BrI (space group Cmcm) | rev-vdW-DF2 (remark: doubtful: it relaxed to a cell whose proportions differ from the given one's by over 8%) | average electron effective mass 0.76 m_e